We ran r²SCAN on Ga3Al4As7 (#160) and found that its harmonic average of the effective mass of holes over crystal directions is 0.222 m_0. We ran PBEsol+D3(BJ) on SrBeAsH (#156) and found that its harmonic average of the effective mass of holes over crystal directions is 0.577 m_0. We ran TM on RbCsAg4P2 (#119) and found that its harmonic average of the effective mass of holes over crystal directions is 0.304 m_0. When Ca2PdPtH8 (#12) is calculated with AM05, the harmonic average of the effective mass of holes over crystal directions is 0.578 m_0 and the alloy formation enthalpy from the Immm parent compounds CaPtH4 and CaPdH4 is 0.202 meV atom⁻¹. We ran r²SCAN on Sr4SbCl5 (#71) (remark: doubtful) and found that its harmonic average of the effective mass of holes over crystal directions is 0.604 m_0. When Mg2WO5 (#63) is calculated with r²SCAN, the harmonic average of the effective mass of holes over crystal directions is 1.803 m_0. When CuHg2AlSe2S2 (#42) is calculated with TM (remark: doubtful: the gap is so narrow that the bands may be inverted), the harmonic average of the effective mass of holes over crystal directions is 0.147 m_0. We ran LDA on AuAlSe2 (#84) and found that its harmonic average of the effective mass of holes over crystal directions is 0.524 m_0, its GH is 7.94 GPa, its Young's modulus (Voigt–Reuss–Hill average) is 21.15 GPa, its C11 is 25.92 GPa and its C12 is 19.40 GPa. When Sb2S2Te (R3m) is calculated with r2SCAN+SOC, the harmonic average of the effective mass of holes over crystal directions is 0.304 m_0. When Al8P5Sb3 (#6) is calculated with r²SCAN, the harmonic average of the effective mass of holes over crystal directions is 0.326 m_0. When Sn2Si2Ge (Cm) is calculated with r²SCAN (remark: doubtful: the gap is so narrow that the bands may be inverted), the harmonic average of the effective mass of holes over crystal directions is 0.088 m_0. When Li4AgCl5 (#160) is calculated with r²SCAN, the harmonic average of the effective mass of holes over crystal directions is 2.627 m_0. When Au2Al2SeS3 (#1) is calculated with r²SCAN, the harmonic average of the effective mass of holes over crystal directions is 0.396 m_0, the highest Gamma-point phonon wavenumber of the calculated cell is 430.6 cm-1 and the alloy formation enthalpy from the P2/c parent compounds AuAlS2 and AuAlSe2 is 8.248 meV atom⁻¹. When CsIF (#139) is calculated with LDA, the harmonic average of the effective mass of holes over crystal directions is 1.560 m_0. When CuGa2AsSeS (C2221) is calculated with HISS, the harmonic average of the effective mass of holes over crystal directions is 0.304 m_0 and the alloy formation enthalpy from the I-4m2 parent compounds CuGa2AsSe2 and CuGa2AsS2 is -0.041 meV atom⁻¹. When KCdSbBr6 (P312) is calculated with GGA-PBEsol (remark: doubtful), the harmonic average of the effective mass of holes over crystal directions is 4.253 m_0. We ran HSE on Li2CdSiSeTe3 (Cm) (remark: doubtful) and found that its harmonic average of the effective mass of holes over crystal directions is 0.756 m_0. When Na4ZnAs2 (#166) is calculated with LDA, the harmonic average of the effective mass of holes over crystal directions is 0.648 m_0. When AuRhSe2 (R-3m) is calculated with r²SCAN, the harmonic average of the effective mass of holes over crystal directions is 0.776 m_0. We ran GGA-PBEsol on ZnLuNO (Pmma) and found that its harmonic average of the effective mass of holes over crystal directions is 0.668 m_0, its GH is 45.54 GPa, its Young's modulus (Voigt–Reuss–Hill average) is 123.5 GPa, its Poisson's ratio (Hill) is 0.356 and its polycrystalline P-wave velocity is 4.889 km/s. We ran r²SCAN on K5AuP2 (#166) (remark: doubtful) and found that its harmonic average of the effective mass of holes over crystal directions is 2.566 m_0. We ran SCAN+rVV10 on CdMgSSe (#6) and found that its harmonic average of the effective mass of holes over crystal directions is 0.494 m_0. When Ba2BiNbO6 (#12) is calculated with LDA (remark: doubtful), the harmonic average of the effective mass of holes over crystal directions is 0.399 m_0. When Ca2LaBiO6 (#12) is calculated with vdW-DF2, the harmonic average of the effective mass of holes over crystal directions is 2.043 m_0. When ZnIn2SeS3 (#8) is calculated with GGA-PBEsol, the harmonic average of the effective mass of holes over crystal directions is 0.352 m_0, the GH is 20.03 GPa, the Young's modulus (Voigt–Reuss–Hill average) is 50.82 GPa, the Poisson's ratio (Hill) is 0.269 and the polycrystalline P-wave velocity is 3.717 km/s. We ran GGA-PBEsol on rubidium silver bismuth chloride (Rb2AgBiCl6) (#225) and found that its harmonic average of the effective mass of holes over crystal directions is 0.381 m_0, its GH is 9.07 GPa, its Young's modulus (Voigt–Reuss–Hill average) is 24.75 GPa, its C11 is 50.66 GPa and its C12 is 20.10 GPa. We ran GGA-PBEsol on TaSbV2O10 (Amm2) and found that its harmonic average of the effective mass of holes over crystal directions is 1.843 m_0. We ran SCAN+rVV10 on In4AlP3As2 (R3m) and found that its harmonic average of the effective mass of holes over crystal directions is 0.133 m_0. We ran r²SCAN on SrFe2S4 (I4/m) and found that its harmonic average of the effective mass of holes over crystal directions is 1.364 m_0 and its maximum local spin moment is 3.298 μB. When BeSiBi2 (#122) is calculated with r²SCAN, the harmonic average of the effective mass of holes over crystal directions is 0.065 m_0 and the highest Gamma-point phonon wavenumber of the calculated cell is 460.9 cm-1. When InGaAl3N5 (#160) is calculated with r2SCAN+D3(BJ), the harmonic average of the effective mass of holes over crystal directions is 0.709 m_0. We ran LDA on Li2GaScO4 (#10) (remark: doubtful) and found that its harmonic average of the effective mass of holes over crystal directions is 1.446 m_0.